Simulation summary

| compound | symmetry | system | theory | remark | result | measured |
|---|---|---|---|---|---|---|
| SiGe | Amm2 | - | DFT-r2SCAN | - | lowest optical phonon at the zone centre (negative if imaginary) 76.73 cm⁻¹ | - |
| CaSbO2Cl | P21/m | - | G0W0+BSE | - | binding energy of the lowest direct exciton 0.804 eV; energy of the lowest bright exciton 5.259 eV; refractive index at 589 nm with excitons 2.029 | - |
| Pd5ZnP | P4/mmm | - | DFT-HSE06 | - | volume 14.7 Å³ per atom | - |
| PCl2Br | P1 | - | rVV10 | - | mean electron mass 0.47 electron masses | - |
| Au-Ag-In compound AuAgIn | P4/nmm | - | DFT-HSE06 | - | calculated band gap 0.00 eV | - |
| indium gallium aluminum oxide (InGaAl2O6) | R-3 | uniaxially strained by -1% along [0001] | DFT-PBEsol | - | lowest optical phonon at the zone centre (negative if imaginary) 121.0 cm⁻¹; mean lattice thermal conductivity at 300 K 9.240 W/(m K); lattice thermal conductivity across the c axis at 300 K 10.23 W/(m K); lattice thermal conductivity along the c axis at 300 K 7.265 W/(m K); mean lattice thermal conductivity at 300 K with a single isotope of each element 9.258 W/(m K) | - |
| HgBe4Se2Te3 | R3m | - | DFT-PBEsol | without LO-TO splitting | top optical phonon 518 cm⁻¹ | - |
| NaHgBiBr3Cl3 | P1 | - | DFT-r2SCAN | - | energy of formation -1.15 eV per atom | - |
| α-tin monosulfide | Pnma | ε = -2.25% along [010], all other strain components zero | LDA (VWN) | - | calculated band gap 0.66 eV | unstrained SnS (Pnma): band gap = 1.07 eV |
| tantalum titanium carbide (Ta3TiC4) | Pmmm | - | WC | - | energy of formation -0.84 eV per atom | - |
| Ba2NBr | R-3m | - | DFT-PBEsol | - | calculated band gap 0.93 eV | - |
| Y6C3Se2S | C2/m | at 4.5 GPa | DFT-r2SCAN | - | longest distance from S to its first shell of neighbours 2.831 Å; change in volume -3.876 % | - |